r²SCAN gives TmRb$_2$Te$_3$O$_{12}$ (space group R$\bar{3}$m, no. 166) a total spin moment without the 4f contribution (with SOC) of 1.00 μB per formula unit.